Crystal; System; Theory; Remark; log10 of the forward rate constant in s⁻¹ at 200 °C; log10 of the forward rate constant in s⁻¹ at 300 °C; log10 of the forward rate constant in s⁻¹ at 400 °C
elementary step *CH₃CH(CH₃)OH → *CH₃C(CH₃)OH + *H on Rh(111) in the presence of 1.9 adsorbed MeCp per nm²; slab cell with a surface area of 1.57 nm²; harmonic transition-state theory on RPBE//rev-vdW-DF2; "may be too fast, as any rise to the separated fragments isn't counted; the reactant is unbound in this method, so this means little"; 2.2; 4.1; 5.4